DFT results

crystal; case; theory; remark; result
gas-phase reaction MoH2Cp2 + Si(CH3)(OSiH3)3 → MoH2(CH3)Cp + Si(OSiH3)3(cyclo[CHCHCHCHCH]); "second reactant: a molecular model of a methyl; surface modeled: a low-k organosilicate"; ωB97X-D3(BJ); -; "entropy of the singlet transition state for step 1 of 2 relative to the separated reactants at 298 K and 1 bar -208.7 J/(mol K); ΔZPVE (TS minus isolated reactants, singlet PES, step 1 of 2) 5.9 kJ/mol"
vapor-phase ligand metathesis of Rh(CH3)F5 with Al(CH3)3 giving Rh(CH3)2F4 and Al(CH3)2F; -; ωB97X-D3(BJ); "a species has a lower, rearranged form; a species is a high-lying quartet, not what would really form"; "transition-state entropy at 298 K and 1 bar (relative to the separated reactants, quartet path, step 2 of 2) -165.6 J/(mol K); zero-point contribution to the transition-state enthalpy (relative to the separated reactants, quartet path, step 2 of 2) 1.3 kJ/mol"
gas-phase ligand exchange MoCp2Cl2 + SiH3N(CH3)2 → Mo(N(CH3)2)Cp2Cl + SiH3Cl; -; ωB97X-D3(BJ); -; "entropy of the singlet transition state for step 2 of 2 relative to the separated reactants at 298 K and 1 bar -241.1 J/(mol K); ΔZPVE (TS minus isolated reactants, singlet PES, step 2 of 2) 14.5 kJ/mol"
gas-phase ligand exchange Ir(acac)3 + BH3 → IrH(acac)2 + BH2OC(CH3)(CHC(CH3)(O)); acac: acetylacetonate; ωB97X-D3(BJ); -; "entropy of the singlet transition state for step 1 of 2 relative to the separated reactants at 298 K and 1 bar -148.7 J/(mol K); ΔZPVE (TS minus isolated reactants, singlet PES, step 1 of 2) 12.6 kJ/mol"